a-InGaZnO4 (cooling rate 3 K/ps), O atom (neighbours Ga at 1.82 Å (which has 4 O), Ga at 1.86 Å (4 O), In at 2.23 Å (6 O)), sample 4, generated by quenching, no defect introduced, smeared by 1 eV, energy axis anchored to the peak position measured for ZnO by LAK with a full core hole on r²SCAN geometries (remark: such values missed their lab check; a learned potential made the glass) → onset of the O K-edge absorption (where the cross-section reaches 0.25 Mb) 532.20 eV, centroid of the O K-edge absorption (over 528 to 548 eV) 538.66 eV, peak energy of the O K-edge absorption (1st of 4 peaks) 535.3 eV, peak energy of the O K-edge absorption (2nd of 4 peaks) 537.3 eV, peak energy of the O K-edge absorption (3rd of 4 peaks) 538.4 eV, peak energy of the O K-edge absorption (4th of 4 peaks) 545.5 eV